Computed values

PtSc3Si3 [Pnma, no. 62], isolated P impurity; r2SCAN (remark: it replaces Si); heat of solution at saturation: 0.86 eV; change of volume: -2.4 Å³ per solute atom
211 MAX phase AlV2C, isolated W impurity; r2SCAN (remark: it replaces V); heat of solution at saturation: 0.21 eV; change of volume: 2.2 Å³ per solute atom